With DFT-PBEsol, we obtain for the step edge parallel to [-12-10] (vicinal tilt toward (0001)) between (10-11) terraces of Ru (space group #194) (one-layer step derived from non-reconstructed vicinal (20-23), 10.8 Å terraces capped by a narrowly spaced plane pair, energetically preferred edge termination at the PBEsol level, its lowest-coordination site being Ru with 7 nearest neighbors) (remark: such dipoles came out smaller than the few measured ones) a step-edge dipole p_step per unit cell along the step (positive if the work function drops) of 0.175 D. With r²SCAN+rVV10 on rescaled PBEsol geometries, we obtain for the ledge along [1-10] on the (110)-oriented surface of WSi2 (C11b structure, unreconstructed, one layer high, from the vicinal (3 3 -2) surface with terraces 11.7 Å wide, lowest-energy edge termination in PBEsol at midway chemical potentials, whose least coordinated atom is Si with 5 neighbours, with 1 more Si atom per period than the crystal and its terraces would have) (remark: rough, as it depends on the slab's thickness; such dipoles came out smaller than the few measured ones) a step-edge dipole p_step per unit cell along the step (positive if the work function drops) of -0.098 D. With r²SCAN+rVV10 on rescaled PBEsol geometries, we obtain for the step along [011] on the Al-ended (100) surface of NiAl (space group Pm-3m) (unreconstructed, one layer high, from the vicinal (5 -1 1) surface with terraces 10.1 Å wide, third lowest-energy edge termination in PBEsol at midway chemical potentials, whose least coordinated atom is Al with 4 neighbours, with 1 more Al atom per period than the crystal and its terraces would have) (remark: run without spin, though a magnetic state lies lower; such dipoles came out smaller than the few measured ones) a step-edge dipole p_step per unit cell along the step (positive if the work function drops) of -0.224 D. Calculations on the close-packed B-type step (triangular microfacet) on the (111) surface of ScAl3 (L12 structure, unreconstructed, one layer high, from the vicinal (221) surface with terraces 8.3 Å wide, second lowest-energy edge termination in PBEsol at midway chemical potentials, whose least coordinated atom is Al with 7 neighbours, with 0.33 fewer Sc atoms per period than the crystal and its terraces would have) with DFT-PBEsol (remark: such dipoles came out smaller than the few measured ones) yield a step-edge dipole p_step per unit cell along the step (positive if the work function drops) of 0.271 D. Calculations on the ledge along [011] on the (100)-oriented surface of Ir (space group #225) (vicinal model: unreconstructed (11 -1 1), single-height steps, terrace width = 14.9 Å) with LDA on rescaled PBEsol geometries (remark: such dipoles came out smaller than the few measured ones) yield a step-edge dipole p_step per unit cell along the step (positive if the work function drops) of 0.101 D. With DFT-PBEsol, we obtain for the ledge along [010] on the (100)-oriented surface of Cu (space group #225) (vicinal model: unreconstructed (701), single-height steps, terrace width = 12.5 Å) (remark: such dipoles came out smaller than the few measured ones) a step-edge dipole p_step per unit cell along the step (positive if the work function drops) of 0.100 D. Calculations on the [11-2]-oriented open step edge on the (111) face of CoSi2 (fluorite phase, monolayer step from vicinal (132), unreconstructed 7.5 Å terraces topped by an intact Si-Co-Si triple layer, PBEsol-preferred edge termination at the middle of the chemical potential range, its most undercoordinated atom Si with 5 neighbors, 1 extra Si per repeat unit beyond bulk and terraces) with LDA on rescaled PBEsol geometries (remark: such dipoles came out smaller than the few measured ones) yield a step-edge dipole p_step per unit cell along the step (positive if the work function drops) of 0.261 D. With RPBE on rescaled PBEsol geometries, we obtain for the [010]-oriented step edge on the aluminum-terminated (100) face of AlRu (space group #221) (unreconstructed single-layer step, vicinal (201) surface, terrace width 6.0 Å, most stable edge termination in PBEsol at mid-range chemical potentials, lowest-coordinated atom 6-fold Al, excess of 0.5 Al atoms per period relative to bulk plus terraces) (remark: such dipoles came out smaller than the few measured ones) a step-edge dipole p_step per unit cell along the step (positive if the work function drops) of -0.405 D.